Computed values

Q: What does r2SCAN, from the Fermi surface give for tetragonal Ge2 Sb1 Y4 (#122)?
A: The mean plasma frequency is 1.45 eV.